First-principles data

the aqueous cleavage of the Si-N bond of Si(OH)3-N(CH3)SiH3 (a cluster model of SiCN) by water (helped by H3PO4), 3 further explicit waters, etchant at 1 mol/L, associative path / ωB97M-V/SMD//B3LYP-D4 (remark: this method missed its lab check) / electronic energy of the exit-channel complex relative to the separated-reactant asymptote: -120.4 kJ/mol
the aqueous cleavage of the Si-Si bond of SiH(OH)-SiH2 in the ring SiH(OH)(SiH2)5 (a cluster model of amorphous silicon) by HF, 3 further explicit waters, etchant at 1 mol/L, associative path / ωB97M-V/SMD//B3LYP-D4 (remark: this method missed its lab check) / electronic energy of the exit-channel complex relative to the separated-reactant asymptote: -139.8 kJ/mol
OH⁻-mediated Si–O bond scission in the SiO2 model cluster SiF3-OSi(OH)3 in water, 2 further explicit waters, etchant at 1 mol/L, associative path / ωB97M-V/SMD//B3LYP-D4 (remark: this method missed its lab check) / electronic energy of the exit-channel complex relative to the separated-reactant asymptote: -174.6 kJ/mol
cleavage of the Si–Si bond in the Si cluster model SiH(SiH3)(OH)-SiH3 by aqueous NH2O⁻, 3 further explicit waters, etchant at 1 mol/L, associative path / ωB97M-V/SMD//B3LYP-D4 (remark: this method missed its lab check) / electronic energy of the exit-channel complex relative to the separated-reactant asymptote: -163.8 kJ/mol
breaking of the Si-N bond by OH⁻(aq) in SiN_x modeled as the cluster Si(OH)3-NHSiH3, 4 further explicit waters, etchant at 1 mol/L, associative path / ωB97M-V/SMD//B3LYP-D4 (remark: this method missed its lab check) / electronic energy of the exit-channel complex relative to the separated-reactant asymptote: -108.5 kJ/mol
cleavage of the Si–Si bond in the Si cluster model SiH2(SiH3)-SiH3 by aqueous OH⁻, 2 further explicit waters, etchant at 1 mol/L, associative path / ωB97M-V/SMD//B3LYP-D4 (remark: this method missed its lab check) / electronic energy of the exit-channel complex relative to the separated-reactant asymptote: -121.3 kJ/mol
breaking of the Ga-As bond in a cluster model of GaAs, Ga(OH)2(H2O)-AsH2, on reaction with H2SO4 in the aqueous phase, 3 further explicit waters, etchant at 1 mol/L, its parts already together, a path on which the metal first binds the new group / ωB97M-V/SMD//B3LYP-D4 (remark: this method missed its lab check; includes the metal's uptake of water; the metal may hold too few waters) / electronic energy of the exit-channel complex relative to the separated-reactant asymptote: -121.3 kJ/mol
NH3-promoted aqueous hydrolysis of the Si-Si bond of SiHF2-SiH3 (Si cluster model), 3 further explicit waters, etchant at 1 mol/L, associative path / ωB97M-V/SMD//B3LYP-D4 (remark: this method missed its lab check) / electronic energy of the exit-channel complex relative to the separated-reactant asymptote: -205.4 kJ/mol
B–N bond breaking in the BN model cluster B(NH2)2–NHB(NH2)2 by H3O⁺ acid hydrolysis in water, 3 further explicit waters, etchant at 1 mol/L, associative path / ωB97M-V/SMD//B3LYP-D4 (remark: this method missed its lab check) / electronic energy of the exit-channel complex relative to the separated-reactant asymptote: -118.7 kJ/mol